DFT results

[transition-state theory on rev-vdW-DF2//r²SCAN+rVV10] β-Si3N4(0001) with 6.0 OH and 6.0 NH per nm², reaction O-[C4H12NSi]* + MoO2Cl2 → O-MoOCl2(O[C4H12NSi])* at a full inhibitor layer of bis(dimethylamino)dimethylsilane (bound by SiMe2(NMe2)2 + H* → SiC4H12N* + C2H7N; 2.0 per nm²), less one molecule per cell,, 1.50 nm² cell, gas at 10 Pa (remark: not checked against measurements; the product can fall back, so it assumes a further step that takes 1 s; the slab has a lower form; with estimated vibrations): lg(r_net / s⁻¹) per site, competing pathways excluded, T = 250 °C = -14.6, lg(r_net / s⁻¹) per site, competing pathways excluded, T = 400 °C = -11.4, lg(r_net / s⁻¹) per site, competing pathways excluded, T = 550 °C = -10.8
[transition-state theory on rev-vdW-DF2//r²SCAN+rVV10] amorphous SiO2 with 4.1 OH per nm², reaction OH* + Hacac → acac* + H2O (Hacac = acetylacetone (enol)), 1.45 nm² cell, gas at 10 Pa (remark: this method missed its lab check on sticking probabilities; a higher saddle may lie on the way; one patch of a glass that a learned potential made; the slab has a lower form): lg(r_net / s⁻¹) per site, competing pathways excluded, T = 150 °C = -6.4, lg(r_net / s⁻¹) per site, competing pathways excluded, T = 250 °C = -5.6, lg(r_net / s⁻¹) per site, competing pathways excluded, T = 350 °C = -5.0, lg(r_net / s⁻¹) per site, competing pathways excluded, T = 450 °C = -4.6
[transition-state theory on rev-vdW-DF2//r²SCAN+rVV10] W (110), bare, reaction Mo(NtBu)2(NMe2)2 → Mo(NtBu)(NMe2)2* + NtBu* (Mo(NtBu)2(NMe2)2 = bis(tert-butylimido)bis(dimethylamido)molybdenum) at a full inhibitor layer of trimethoxy(propyl)silane (bound by Si(nPr)(OMe)3 → SiC5H13O2* + CH2O* + ½ H2; 2.0 per nm²), less one molecule per cell,, 1.48 nm² cell, gas at 10 Pa (remark: not checked against measurements; a higher saddle may lie on the way; the product can fall back, so it assumes a further step that takes 1 s; the reference layer relaxed to a lower form; with estimated vibrations): lg(r_net / s⁻¹) per site, competing pathways excluded, T = 150 °C = -10.3, lg(r_net / s⁻¹) per site, competing pathways excluded, T = 250 °C = -10.5, lg(r_net / s⁻¹) per site, competing pathways excluded, T = 350 °C = -11.9
[transition-state theory on HSE06-D3(BJ)//r²SCAN+rVV10] amorphous Al₂O₃ with 7.2 OH/nm², reaction Mo(C6H6)2 → Mo(C6H6)* + C6H6 at a full inhibitor layer of bis(dimethylamino)dimethylsilane (bound by SiMe2(NMe2)2 + H* → SiC4H12N* + C2H7N; 1.8 per nm²), 1.11 nm² cell, gas at 10 Pa (remark: not checked against measurements; a structure isn't fully relaxed; from a constrained structure, not a true saddle; one patch of a glass that a learned potential made; the slab has a lower form; with estimated vibrations): lg(r_net / s⁻¹) per site, competing pathways excluded, T = 150 °C = -20.8, lg(r_net / s⁻¹) per site, competing pathways excluded, T = 250 °C = -16.2, lg(r_net / s⁻¹) per site, competing pathways excluded, T = 350 °C = -13.1
[transition-state theory on optB88-vdW//r²SCAN+rVV10] Ru (0001), bare, reaction Ru(EtCp)2 → C14H17Ru* + H* (by C-H scission; Ru(EtCp)2 = bis(ethylcyclopentadienyl)ruthenium) at a full inhibitor layer of trichloro(propyl)silane (bound by Si(nPr)Cl3 → SiC3H7Cl* + 2 Cl*; 1.3 per nm²), less one molecule per cell,, 1.57 nm² cell, gas at 10 Pa (remark: not checked against measurements; assumes that the H is carried off; with estimated vibrations): lg(r_net / s⁻¹) per site, competing pathways excluded, T = 150 °C = 4.2, lg(r_net / s⁻¹) per site, competing pathways excluded, T = 250 °C = 4.1, lg(r_net / s⁻¹) per site, competing pathways excluded, T = 350 °C = 4.1